Relaxed structures from a DFT study of a free-standing (-111) film of 6 cation layers cut from monoclinic (P21/c) Hf0.5Zr0.5O2; Hf and Zr in alternate planes, bare, doped with 2 In for Hf and 1 O vacancy per 44 Å² cell

They can include metastable forms, forms that only their symmetry keeps from distorting, and reference structures, such as a clean host or a free molecule. Many lattices were held, and may come from another functional. Learned potentials proposed many of the starting structures, and made any amorphous part.

A film (10 Hf, 2 In, 47 O and 12 Zr atoms), relaxed in r2SCAN+rVV10:
71
Lattice="6.7262 0 0 3.2387 6.5365 0 0 0 31.8" pbc="T T F"
O 8.489 4.368 6.977
O 5.546 3.519 7.422
O 0.26 0.188 7.524
O 3.392 2.327 7.832
Zr 3.524 4.462 7.838
Hf 5.38 1.572 8.138
O 7.267 6.507 8.174
Zr 2.068 0.865 8.402
Hf 7.128 4.457 8.426
O 7.329 2.317 8.918
O 5.152 5.416 9.119
O 2.349 4.53 9.465
O 5.115 1.88 10.092
O 2.362 1.151 10.482
O 6.877 4.262 10.7
Zr 7.098 2.076 11.026
O 0.186 0.018 11.123
Hf 5.37 5.636 11.252
Zr 8.84 5.005 11.445
O 4.082 4.086 11.59
Hf 3.849 2.068 11.721
O 7.322 6.426 12.015
O 1.894 2.971 12.237
O 5.78 2.16 12.591
O 5.142 6.084 13.264
O 9.085 5.276 13.654
O 3.612 1.859 13.856
Zr 7.094 6.187 14.168
O 6.905 4.143 14.264
Hf 2.12 3.269 14.427
Zr 5.598 2.593 14.597
O 7.558 1.699 14.721
Hf 3.856 6.21 14.852
O 4.09 4.019 15.166
O 5.373 0.586 15.389
O 5.793 6.287 15.754
O 1.9 3.676 16.41
O 5.853 2.877 16.808
O 3.614 6.004 17.004
Zr 3.871 3.798 17.308
O 3.676 1.752 17.439
Hf 5.61 0.869 17.593
Zr 2.364 0.2 17.752
O 7.561 5.836 17.872
Hf 7.34 3.813 18.006
O 0.852 1.621 18.336
O 5.372 4.727 18.545
O 2.558 3.905 18.868
O 5.406 1.239 19.602
O 2.619 0.464 19.96
O 7.102 3.599 20.148
Zr 7.358 1.387 20.483
O 3.692 5.894 20.673
Hf 5.616 5.006 20.753
Zr 2.372 4.305 20.863
O 4.327 3.428 20.981
Hf 4.099 1.415 21.187
O 7.602 5.756 21.435
O 2.139 2.291 21.648
O 6.079 1.62 22.14
O 5.511 5.322 22.802
O 2.509 4.544 22.985
O 3.884 1.105 23.28
Zr 7.464 5.479 23.539
In 2.366 2.508 23.914
Zr 5.801 1.899 24.122
In 3.973 5.436 24.234
O 7.137 3.553 24.289
O 1.037 0.992 24.504
O 4.236 3.329 24.726
O 8.751 6.438 24.823

A film (10 Hf, 2 In, 47 O and 12 Zr atoms), relaxed in r2SCAN+rVV10:
71
Lattice="6.7262 0 0 3.2387 6.5365 0 0 0 31.9" pbc="T T F"
O 8.499 4.375 7.023
O 5.555 3.528 7.468
O 0.268 0.199 7.575
O 3.401 2.34 7.891
Zr 3.532 4.473 7.886
Hf 5.388 1.582 8.188
O 7.273 6.517 8.211
Zr 2.077 0.875 8.452
Hf 7.137 4.468 8.472
O 7.338 2.328 8.968
O 5.163 5.426 9.167
O 2.355 4.549 9.51
O 5.125 1.883 10.142
O 2.371 1.157 10.532
O 6.886 4.271 10.748
Zr 7.106 2.084 11.076
O 0.195 0.026 11.181
Hf 5.379 5.643 11.3
Zr 8.849 5.011 11.493
O 4.089 4.093 11.631
Hf 3.857 2.076 11.772
O 7.332 6.433 12.065
O 1.903 2.978 12.288
O 5.787 2.175 12.641
O 5.152 6.079 13.314
O 9.094 5.278 13.704
O 3.621 1.863 13.906
Zr 7.103 6.191 14.216
O 6.915 4.148 14.326
Hf 2.128 3.272 14.481
Zr 5.607 2.598 14.65
O 7.565 1.7 14.766
Hf 3.867 6.211 14.901
O 4.098 4.021 15.221
O 5.382 0.588 15.439
O 5.801 6.299 15.801
O 1.91 3.664 16.467
O 5.86 2.876 16.861
O 3.624 5.998 17.053
Zr 3.875 3.795 17.369
O 3.687 1.751 17.506
Hf 5.62 0.865 17.633
Zr 2.373 0.195 17.802
O 7.568 5.832 17.912
Hf 7.35 3.809 18.063
O 0.859 1.614 18.376
O 5.385 4.725 18.603
O 2.56 3.916 18.929
O 5.43 1.216 19.649
O 2.601 0.478 20.014
O 7.11 3.56 20.204
Zr 7.361 1.371 20.524
Hf 5.628 4.979 20.816
O 3.703 5.88 20.756
Zr 2.36 4.318 20.934
O 4.319 3.396 21.023
Hf 4.12 1.365 21.226
O 7.595 5.759 21.42
O 2.132 2.267 21.773
O 6.093 1.6 22.192
O 5.501 5.217 22.867
O 2.517 4.462 23.052
O 3.876 1.133 23.329
In 7.411 5.455 23.677
Zr 2.399 2.503 23.884
Zr 5.828 1.867 24.168
In 3.959 5.43 24.247
O 7.225 3.41 24.404
O 1.165 0.971 24.473
O 4.176 3.254 24.785
O 8.843 6.44 24.877

A film (10 Hf, 2 In, 47 O and 12 Zr atoms), relaxed in r2SCAN+rVV10:
71
Lattice="6.7262 0 0 3.2387 6.5365 0 0 0 31.8" pbc="T T F"
O 8.497 4.365 6.977
O 5.553 3.518 7.422
O 0.268 0.188 7.522
O 3.399 2.329 7.837
Zr 3.531 4.463 7.839
Hf 5.386 1.572 8.138
O 7.272 6.507 8.164
Zr 2.075 0.865 8.402
Hf 7.135 4.458 8.425
O 7.336 2.317 8.919
O 5.16 5.416 9.12
O 2.354 4.536 9.464
O 5.122 1.874 10.093
O 2.369 1.148 10.483
O 6.884 4.261 10.701
Zr 7.105 2.074 11.027
O 0.194 0.016 11.13
Hf 5.377 5.634 11.254
Zr 8.847 5.003 11.447
O 4.088 4.083 11.588
Hf 3.855 2.065 11.723
O 7.328 6.423 12.019
O 1.901 2.969 12.239
O 5.785 2.161 12.592
O 5.149 6.074 13.269
O 9.091 5.271 13.657
O 3.619 1.853 13.858
Zr 7.098 6.181 14.173
O 6.911 4.137 14.27
Hf 2.125 3.264 14.43
Zr 5.604 2.587 14.598
O 7.563 1.692 14.722
Hf 3.865 6.203 14.857
O 4.096 4.011 15.168
O 5.38 0.578 15.393
O 5.799 6.283 15.764
O 1.905 3.67 16.413
O 5.855 2.87 16.809
O 3.62 5.989 17.008
Zr 3.877 3.788 17.31
O 3.681 1.741 17.444
Hf 5.617 0.856 17.588
Zr 2.366 0.194 17.77
O 7.567 5.825 17.888
Hf 7.342 3.797 18.009
O 0.851 1.61 18.334
O 5.377 4.716 18.556
O 2.561 3.882 18.871
O 5.41 1.225 19.596
O 2.612 0.47 19.996
O 7.109 3.587 20.154
Zr 7.331 1.381 20.513
O 3.695 5.871 20.657
Hf 5.616 4.993 20.768
Zr 2.374 4.31 20.851
O 4.317 3.416 20.989
Hf 4.136 1.401 21.196
O 7.598 5.739 21.439
O 2.128 2.308 21.726
O 6.075 1.551 22.108
O 5.512 5.261 22.829
O 2.516 4.536 22.984
O 3.807 1.085 23.267
Zr 7.481 5.497 23.543
Zr 2.392 2.514 23.843
In 5.826 1.96 24.21
In 3.969 5.497 24.245
O 7.257 3.564 24.316
O 1.259 0.991 24.533
O 4.105 3.33 24.743
O 8.789 6.428 24.823

A film (10 Hf, 2 In, 47 O and 12 Zr atoms), relaxed in r2SCAN+rVV10:
71
Lattice="6.7262 0 0 3.2387 6.5365 0 0 0 31.9" pbc="T T F"
O 8.499 4.372 6.998
O 5.555 3.53 7.448
O 0.268 0.208 7.547
O 3.4 2.355 7.895
Zr 3.531 4.482 7.861
Hf 5.387 1.586 8.167
O 7.263 6.523 8.163
Zr 2.075 0.88 8.431
Hf 7.136 4.477 8.446
O 7.339 2.334 8.953
O 5.159 5.431 9.142
O 2.345 4.592 9.48
O 5.13 1.851 10.125
O 2.372 1.148 10.515
O 6.888 4.273 10.724
Zr 7.103 2.082 11.059
O 0.201 0.032 11.21
Hf 5.38 5.638 11.278
Zr 8.852 5.004 11.473
O 4.075 4.084 11.556
Hf 3.859 2.075 11.752
O 7.338 6.427 12.06
O 1.901 2.976 12.27
O 5.778 2.235 12.613
O 5.17 5.972 13.304
O 9.096 5.235 13.695
O 3.627 1.844 13.879
Zr 7.106 6.163 14.199
O 6.933 4.137 14.436
Hf 2.133 3.234 14.475
O 7.544 1.658 14.643
Zr 5.61 2.568 14.643
Hf 3.875 6.181 14.88
O 4.099 3.982 15.242
O 5.383 0.558 15.427
O 5.79 6.416 15.755
O 1.948 3.427 16.495
O 5.856 2.763 16.856
O 3.645 5.934 17.009
Zr 3.866 3.714 17.4
Hf 5.639 0.765 17.618
O 7.53 5.736 17.7
Zr 2.378 0.104 17.784
O 3.737 1.695 17.805
Hf 7.376 3.734 18.06
O 0.843 1.528 18.397
O 5.407 4.627 18.562
O 2.546 4.105 18.91
O 5.54 0.684 19.711
O 2.508 0.288 19.986
O 7.171 3.377 20.19
Zr 0.666 1.253 20.555
In 5.623 4.713 20.814
O 4.166 3.223 20.92
In 2.307 4.28 20.995
Zr 4.09 1.248 21.089
O 7.456 5.691 21.662
O 3.895 5.767 21.761
O 2.081 1.943 21.915
O 6.073 1.663 22.069
O 4.011 1.136 23.245
O 2.113 4.181 23.222
O 5.819 4.223 23.21
Zr 7.322 5.667 23.683
Hf 3.937 5.224 23.78
Hf 2.345 2.195 23.916
Zr 5.69 2.235 23.935
O 5.406 6.521 24.393
O 9.131 6.44 24.459
O 3.957 3.262 24.713
O 7.382 2.448 24.902

A film (10 Hf, 2 In, 47 O and 12 Zr atoms), relaxed in r2SCAN+rVV10:
71
Lattice="6.7262 0 0 3.2387 6.5365 0 0 0 32.2" pbc="T T F"
O 8.507 4.354 6.985
O 5.564 3.504 7.428
O 0.277 0.172 7.533
O 3.41 2.31 7.837
Zr 3.542 4.447 7.845
Hf 5.398 1.557 8.149
O 7.286 6.492 8.191
Zr 2.085 0.852 8.412
Hf 7.146 4.441 8.434
O 7.346 2.302 8.926
O 5.17 5.401 9.126
O 2.368 4.508 9.473
O 5.132 1.873 10.102
O 2.378 1.139 10.491
O 6.895 4.246 10.708
Zr 7.114 2.062 11.038
O 0.202 0.002 11.122
Hf 5.387 5.622 11.256
Zr 8.857 4.991 11.452
O 4.101 4.074 11.606
Hf 3.866 2.055 11.732
O 7.338 6.412 12.017
O 1.912 2.958 12.251
O 5.798 2.136 12.606
O 5.156 6.086 13.266
O 9.098 5.268 13.66
O 3.627 1.846 13.867
Zr 7.109 6.176 14.172
O 6.92 4.128 14.254
Hf 2.135 3.259 14.44
Zr 5.609 2.592 14.613
O 0.853 1.69 14.76
Hf 3.874 6.195 14.855
O 4.095 4.01 15.17
O 5.387 0.574 15.398
O 5.814 6.24 15.759
O 1.905 3.708 16.428
O 5.867 2.88 16.815
O 3.621 6.01 17.007
Zr 3.864 3.793 17.338
O 3.678 1.737 17.373
Hf 5.614 0.871 17.572
Zr 2.36 0.208 17.749
O 7.577 5.85 17.947
Hf 7.358 3.821 18.023
O 0.828 1.622 18.343
O 5.37 4.717 18.52
O 2.609 3.842 18.932
O 5.389 1.335 19.605
O 2.582 0.56 19.896
O 7.072 3.591 20.143
Zr 7.368 1.464 20.472
In 5.605 5.033 20.7
O 3.678 5.97 20.744
In 2.238 4.493 20.908
Zr 4.097 1.213 21.197
O 2.382 2.415 21.638
O 7.494 5.816 21.591
O 5.92 1.933 22.029
O 5.404 4.932 22.775
O 2.48 4.525 23.098
O 3.85 1.075 23.344
O 1.044 0.953 23.754
Hf 2.396 2.559 23.757
Zr 7.244 5.444 23.893
Zr 5.81 1.859 24.057
Hf 4.107 5.444 24.227
O 7.285 3.357 24.419
O 4.111 3.248 24.699
O 8.939 6.459 24.806
O 5.817 5.674 25.215

A film (10 Hf, 2 In, 47 O and 12 Zr atoms), relaxed in r2SCAN+rVV10:
71
Lattice="6.7262 0 0 3.2387 6.5365 0 0 0 31.8" pbc="T T F"
O 8.531 4.414 6.986
O 5.585 3.576 7.435
O 0.298 0.258 7.54
O 3.431 2.41 7.91
Zr 3.561 4.532 7.853
O 4.051 0.036 8.132
Hf 5.417 1.635 8.159
Zr 2.105 0.928 8.423
Hf 7.166 4.527 8.433
O 7.369 2.384 8.945
O 5.192 5.48 9.133
O 2.369 4.657 9.467
O 5.163 1.886 10.119
O 2.402 1.193 10.508
O 6.918 4.319 10.715
Zr 7.133 2.129 11.051
O 0.234 0.079 11.213
Hf 5.411 5.683 11.273
O 4.103 4.128 11.535
Zr 8.882 5.051 11.463
Hf 3.89 2.12 11.745
O 7.369 6.472 12.055
O 1.932 3.022 12.263
O 5.807 2.29 12.607
O 5.203 6.003 13.301
O 9.126 5.277 13.69
O 3.658 1.886 13.871
Zr 7.137 6.205 14.195
O 6.966 4.179 14.448
Hf 2.163 3.276 14.468
O 0.848 1.698 14.626
Zr 5.642 2.603 14.641
Hf 3.901 6.225 14.877
O 4.131 4.021 15.235
O 5.412 0.6 15.431
O 5.82 6.465 15.75
O 1.985 3.449 16.494
O 5.892 2.803 16.861
O 3.668 5.975 16.996
Zr 3.904 3.756 17.382
Hf 5.668 0.794 17.653
O 7.563 5.773 17.716
Zr 2.409 0.171 17.771
O 3.782 1.738 17.779
Hf 7.406 3.764 18.051
O 0.858 1.545 18.403
O 5.431 4.698 18.529
O 2.589 4.141 18.907
O 5.578 0.687 19.781
O 2.568 0.4 19.968
O 7.165 3.381 20.141
Zr 0.705 1.302 20.583
In 5.654 4.804 20.7
O 4.27 3.28 20.943
In 2.354 4.311 20.969
Zr 4.108 1.273 21.206
O 7.391 5.581 21.702
O 2.145 2.188 21.823
O 4.24 5.966 21.89
O 6.042 1.621 22.167
O 2.504 4.456 23.107
O 3.863 1.057 23.326
Hf 2.405 2.506 23.809
Zr 7.447 5.486 23.809
Hf 4.008 5.633 23.946
Zr 5.797 1.941 24.119
O 7.226 3.433 24.187
O 1.06 1.081 24.348
O 4.187 3.262 24.6
O 5.766 5.512 24.75
O 8.95 6.417 24.814

A film (10 Hf, 2 In, 47 O and 12 Zr atoms), relaxed in r2SCAN+rVV10:
71
Lattice="6.7262 0 0 3.2387 6.5365 0 0 0 32.2" pbc="T T F"
O 8.502 4.342 6.997
O 5.559 3.491 7.442
O 0.273 0.159 7.547
O 3.405 2.295 7.848
Zr 3.537 4.433 7.858
Hf 5.394 1.544 8.162
O 7.283 6.478 8.21
Zr 2.08 0.838 8.425
Hf 7.142 4.427 8.447
O 7.341 2.288 8.94
O 5.165 5.387 9.139
O 2.365 4.491 9.486
O 5.127 1.861 10.116
O 2.373 1.126 10.505
O 6.89 4.233 10.721
Zr 7.109 2.049 11.051
O 3.435 6.525 11.134
Hf 5.382 5.609 11.268
Zr 8.853 4.977 11.464
O 4.096 4.06 11.619
Hf 3.861 2.042 11.744
O 7.334 6.399 12.029
O 1.907 2.943 12.264
O 5.793 2.123 12.62
O 5.15 6.074 13.277
O 9.093 5.251 13.669
O 3.62 1.833 13.879
Zr 7.106 6.162 14.179
O 6.915 4.114 14.267
Hf 2.129 3.243 14.453
Zr 5.602 2.578 14.626
O 0.848 1.677 14.778
Hf 3.865 6.18 14.863
O 4.089 3.996 15.184
O 5.381 0.561 15.399
O 5.807 6.224 15.766
O 1.902 3.696 16.441
O 5.858 2.873 16.831
O 3.617 5.995 17.017
O 3.67 1.725 17.384
Zr 3.854 3.782 17.356
Hf 5.611 0.859 17.589
Zr 2.356 0.197 17.744
Hf 7.351 3.802 18.031
O 7.562 5.834 17.955
O 0.856 1.613 18.346
O 5.349 4.715 18.568
O 2.596 3.845 18.945
O 5.439 1.341 19.567
O 2.564 0.48 19.928
O 7.036 3.591 20.135
Zr 7.359 1.452 20.486
Zr 5.682 5.109 20.725
O 3.727 5.925 20.747
In 2.252 4.478 20.931
In 4.129 1.295 21.18
O 2.327 2.414 21.631
O 7.458 5.759 21.577
O 5.979 1.933 22.055
O 5.346 4.919 22.713
O 2.487 4.52 23.103
O 3.857 1.043 23.398
Hf 2.4 2.528 23.745
O 1.051 0.921 23.791
Zr 7.268 5.451 23.889
Zr 5.82 1.831 24.071
Hf 4.098 5.41 24.252
O 7.286 3.342 24.391
O 4.117 3.245 24.691
O 8.947 6.413 24.835
O 5.827 5.625 25.203

A film (10 Hf, 2 In, 47 O and 12 Zr atoms), relaxed in r2SCAN+rVV10:
71
Lattice="6.7262 0 0 3.2387 6.5365 0 0 0 32.3" pbc="T T F"
O 8.505 4.37 6.982
O 5.558 3.535 7.433
O 0.278 0.192 7.542
Zr 3.54 4.478 7.841
O 3.409 2.341 7.858
Hf 5.392 1.584 8.159
O 7.28 6.515 8.18
Zr 2.084 0.879 8.421
Hf 7.143 4.464 8.433
O 7.341 2.326 8.927
O 5.17 5.429 9.148
O 2.365 4.55 9.464
O 5.133 1.882 10.113
O 2.366 1.167 10.495
O 6.886 4.254 10.705
Zr 7.106 2.079 11.048
O 0.216 0.019 11.192
Hf 5.392 5.643 11.261
Zr 8.847 4.991 11.439
O 4.104 4.09 11.592
Hf 3.859 2.076 11.75
O 7.34 6.439 11.948
O 1.895 2.97 12.257
O 5.8 2.173 12.631
O 5.172 6.062 13.364
O 9.107 5.207 13.615
O 3.62 1.89 13.884
In 7.15 6.221 14.103
O 6.918 4.153 14.432
Hf 2.116 3.25 14.501
Zr 5.611 2.618 14.642
O 0.874 1.658 14.793
Zr 3.743 6.164 14.779
O 4.114 4.032 15.212
O 5.362 0.572 15.377
O 1.946 3.651 16.483
O 5.869 2.857 16.851
O 3.852 6.06 16.879
O 3.7 1.765 17.398
Zr 3.881 3.792 17.387
Zr 5.623 0.844 17.601
O 7.51 5.801 17.661
In 2.381 0.253 17.972
Hf 7.345 3.798 18.073
O 7.522 1.629 18.444
O 5.38 4.664 18.653
O 2.54 4.008 18.941
O 5.35 1.127 19.645
O 2.571 0.455 20.112
O 7.107 3.555 20.232
Zr 7.307 1.349 20.553
O 3.652 5.86 20.728
Hf 5.588 4.937 20.818
Zr 2.323 4.326 21.016
O 4.278 3.362 21.054
Hf 4.087 1.333 21.268
O 7.525 5.695 21.584
O 2.104 2.274 21.811
O 6.028 1.571 22.176
O 5.34 5.274 22.822
O 2.551 4.513 23.161
O 3.838 1.088 23.368
Hf 2.382 2.529 23.859
Zr 7.257 5.461 23.909
Zr 5.804 1.815 24.166
O 7.205 3.392 24.222
O 1.083 1.001 24.318
Hf 4.134 5.438 24.401
O 4.142 3.229 24.774
O 8.896 6.403 24.884
O 5.891 5.547 25.318

A film (10 Hf, 2 In, 47 O and 12 Zr atoms), relaxed in r2SCAN+rVV10:
71
Lattice="6.7262 0 0 3.2387 6.5365 0 0 0 32.4" pbc="T T F"
O 8.539 4.403 7.018
O 5.593 3.571 7.469
O 0.304 0.256 7.574
Zr 3.566 4.53 7.887
O 3.441 2.411 7.963
O 4.055 0.034 8.147
Hf 5.427 1.631 8.191
Zr 2.115 0.922 8.458
Hf 7.174 4.525 8.466
O 7.377 2.381 8.976
O 5.199 5.475 9.172
O 2.372 4.676 9.496
O 5.179 1.861 10.162
O 2.414 1.181 10.535
O 6.919 4.312 10.743
Zr 7.143 2.123 11.077
O 0.244 0.079 11.257
Hf 5.41 5.675 11.31
Zr 8.882 5.057 11.5
O 4.109 4.118 11.568
Hf 3.919 2.107 11.779
O 7.333 6.449 12.088
O 1.951 3.001 12.232
O 5.856 2.323 12.69
O 5.175 5.944 13.382
O 9.089 5.347 13.683
O 3.707 1.826 13.879
Zr 7.111 6.182 14.247
In 2.132 3.191 14.373
Zr 5.602 2.601 14.735
O 6.974 4.168 14.707
O 7.522 1.659 14.895
Hf 3.843 6.173 14.949
O 3.899 3.955 15.418
O 5.354 0.594 15.506
O 5.76 6.317 15.841
O 5.901 2.835 16.96
O 3.597 6.009 17.129
In 3.902 3.816 17.544
O 3.632 1.723 17.573
Hf 5.587 0.835 17.667
Zr 2.353 0.191 17.809
O 7.54 5.738 17.821
Zr 7.193 3.784 18.29
O 0.834 1.601 18.476
O 5.377 4.749 18.765
O 2.406 3.911 18.988
O 5.379 1.134 19.71
O 2.569 0.435 20.119
O 7.028 3.52 20.352
Zr 7.324 1.309 20.592
O 3.626 5.839 20.792
Hf 5.558 4.966 20.915
O 4.258 3.361 21.098
Zr 2.309 4.3 21.065
Hf 4.086 1.32 21.293
O 7.507 5.682 21.632
O 2.096 2.254 21.854
O 6.025 1.538 22.225
O 5.313 5.298 22.897
O 2.539 4.503 23.208
O 3.828 1.079 23.408
Hf 2.371 2.515 23.903
Zr 7.243 5.458 23.969
Zr 5.794 1.805 24.204
O 7.184 3.386 24.244
O 1.07 0.998 24.396
Hf 4.112 5.428 24.478
O 4.124 3.221 24.824
O 8.881 6.39 24.94
O 5.879 5.532 25.382

A film (10 Hf, 2 In, 47 O and 12 Zr atoms), relaxed in r2SCAN+rVV10:
71
Lattice="6.7262 0 0 3.2387 6.5365 0 0 0 32.4" pbc="T T F"
O 8.517 4.376 7.022
O 5.562 3.574 7.498
O 0.279 0.244 7.566
O 3.415 2.415 7.947
Zr 3.533 4.536 7.898
O 4.014 0.021 8.128
Hf 5.393 1.616 8.203
Zr 2.087 0.959 8.43
Hf 7.17 4.508 8.467
O 7.327 2.365 8.978
O 5.174 5.475 9.149
O 2.384 4.717 9.536
O 5.125 1.77 10.171
O 2.358 1.172 10.487
O 6.905 4.292 10.697
Zr 7.08 2.099 11.12
Hf 5.367 5.623 11.141
O 0.279 0.048 11.447
Zr 8.811 5.045 11.617
O 4.104 4.133 11.668
Hf 3.825 2.08 11.829
O 1.9 3.025 12.231
O 7.025 6.385 12.21
O 5.732 2.213 12.621
O 9.111 5.288 13.7
O 3.591 1.906 13.902
O 6.832 4.169 14.299
In 7.152 6.246 14.433
O 7.516 1.699 14.612
Zr 2.055 3.27 14.578
Zr 5.565 2.628 14.714
In 3.733 6.193 15.103
O 4.045 3.989 15.321
O 5.345 0.678 15.597
O 5.677 6.352 15.854
O 1.835 3.666 16.547
O 5.823 2.891 16.94
O 3.541 5.972 17.282
Zr 3.82 3.799 17.488
O 3.62 1.763 17.619
Hf 5.563 0.883 17.751
Zr 2.312 0.195 17.889
O 7.494 5.841 17.983
Hf 7.297 3.815 18.176
O 7.531 1.635 18.48
O 5.344 4.708 18.704
O 2.495 3.907 19.053
O 5.361 1.232 19.755
O 2.555 0.478 20.111
O 7.057 3.577 20.32
Zr 7.309 1.381 20.618
O 3.621 5.888 20.755
Hf 5.562 4.984 20.889
Zr 2.3 4.358 21.083
O 4.263 3.409 21.161
Hf 4.064 1.368 21.33
O 7.498 5.737 21.64
O 2.089 2.294 21.874
O 6.018 1.57 22.251
O 5.307 5.363 22.878
O 2.528 4.553 23.223
O 3.819 1.13 23.436
Hf 2.363 2.568 23.924
Zr 7.237 5.507 23.969
Zr 5.786 1.854 24.228
O 7.174 3.436 24.247
O 1.066 1.052 24.423
Hf 4.11 5.481 24.468
O 4.118 3.276 24.837
O 8.876 6.437 24.947
O 5.872 5.575 25.378

A film (10 Hf, 2 In, 47 O and 12 Zr atoms), relaxed in r2SCAN+rVV10:
71
Lattice="6.7262 0 0 3.2387 6.5365 0 0 0 32.3" pbc="T T F"
O 8.507 4.426 7.012
O 5.547 3.623 7.451
O 0.267 0.316 7.553
Zr 3.525 4.597 7.887
O 3.988 0.098 8.047
O 3.406 2.501 8.074
Hf 5.388 1.686 8.178
Zr 2.072 0.978 8.448
Hf 7.127 4.59 8.447
O 7.335 2.437 8.973
O 5.162 5.536 9.163
O 9.025 4.853 9.475
O 5.164 1.835 10.153
O 2.348 1.209 10.535
O 6.882 4.337 10.724
Zr 7.098 2.15 11.095
Hf 5.383 5.697 11.318
O 0.22 0.112 11.437
O 4.027 4.143 11.453
Zr 8.82 5.075 11.489
Hf 3.883 2.139 11.739
O 7.332 6.509 12.029
O 1.903 3.03 12.293
O 5.788 2.462 12.63
O 5.211 5.755 13.387
O 8.9 5.137 13.8
O 3.632 1.85 13.855
In 7.108 6.306 14.257
Zr 2.251 3.168 14.49
O 0.874 1.706 14.696
In 5.599 2.527 14.719
Zr 3.866 6.134 14.927
O 4.106 3.97 15.267
O 5.439 0.54 15.503
O 5.785 6.165 15.867
O 1.85 3.711 16.437
O 5.863 2.886 16.904
O 3.625 5.966 17.091
O 3.667 1.729 17.439
Zr 3.87 3.78 17.42
Hf 5.619 0.848 17.638
Zr 2.373 0.18 17.827
O 7.573 5.833 18.01
Hf 7.349 3.805 18.086
O 0.853 1.602 18.384
O 5.378 4.705 18.631
O 2.556 3.843 18.971
O 5.399 1.279 19.65
O 2.601 0.484 20.036
O 7.107 3.579 20.236
Zr 7.349 1.385 20.528
O 3.657 5.886 20.626
Hf 5.61 4.987 20.803
Zr 2.343 4.362 21
O 4.312 3.421 21.108
Hf 4.113 1.376 21.236
O 7.543 5.742 21.553
O 2.133 2.299 21.786
O 6.067 1.551 22.164
O 5.34 5.407 22.784
O 2.571 4.567 23.132
O 3.863 1.143 23.348
Hf 2.405 2.577 23.833
Zr 7.278 5.523 23.878
Zr 5.826 1.866 24.139
O 7.209 3.449 24.129
O 1.108 1.073 24.36
Hf 4.151 5.497 24.379
O 4.161 3.29 24.744
O 8.917 6.448 24.858
O 5.915 5.579 25.288

A film (10 Hf, 2 In, 47 O and 12 Zr atoms), relaxed in r2SCAN+rVV10:
71
Lattice="6.7262 0 0 3.2387 6.5365 0 0 0 32.3" pbc="T T F"
O 8.473 4.374 7.024
O 5.529 3.525 7.462
O 0.244 0.188 7.567
O 3.376 2.325 7.864
Zr 3.508 4.464 7.884
Hf 5.364 1.576 8.179
O 7.254 6.509 8.232
Zr 2.052 0.869 8.443
Hf 7.111 4.458 8.47
O 7.311 2.319 8.954
O 5.136 5.419 9.164
O 2.337 4.516 9.514
O 5.096 1.903 10.129
O 2.342 1.16 10.52
O 6.858 4.266 10.74
O 0.168 0.02 11.145
Zr 7.082 2.083 11.063
Hf 5.353 5.643 11.291
Zr 8.82 5.017 11.489
O 4.072 4.097 11.661
Hf 3.828 2.074 11.756
O 7.299 6.435 12.045
O 1.875 2.98 12.274
O 5.765 2.132 12.63
O 5.118 6.132 13.303
O 9.068 5.303 13.697
O 3.588 1.887 13.892
O 6.879 4.15 14.239
Zr 7.063 6.206 14.216
Hf 2.093 3.293 14.465
Zr 5.565 2.629 14.616
O 7.533 1.728 14.825
Hf 3.843 6.23 14.889
O 4.066 4.041 15.218
O 5.321 0.612 15.436
O 5.809 6.254 15.804
O 1.905 3.807 16.423
O 5.789 2.912 16.808
O 3.524 6.041 17.007
Zr 3.831 3.896 17.367
Zr 5.66 1.024 17.583
O 3.706 1.794 17.594
In 2.256 0.328 17.795
In 7.327 3.781 18.051
O 7.494 1.669 18.418
O 5.51 4.853 18.523
O 2.481 4.302 18.892
O 5.367 0.965 19.612
O 2.558 0.465 20.045
O 7.084 3.52 20.285
Zr 7.314 1.339 20.546
O 4.259 3.348 20.81
Hf 5.606 4.953 20.781
O 3.686 5.871 20.848
Zr 2.315 4.33 20.978
Hf 4.077 1.331 21.211
O 7.521 5.709 21.554
O 2.134 2.276 21.776
O 5.996 1.635 22.126
O 5.381 5.102 22.802
O 2.542 4.476 23.129
O 3.839 1.058 23.321
Hf 2.384 2.498 23.829
Zr 7.262 5.419 23.884
O 1.074 0.937 24.148
Zr 5.805 1.786 24.122
O 7.234 3.351 24.291
Hf 4.137 5.396 24.348
O 4.138 3.194 24.748
O 8.902 6.38 24.849
O 5.881 5.559 25.276
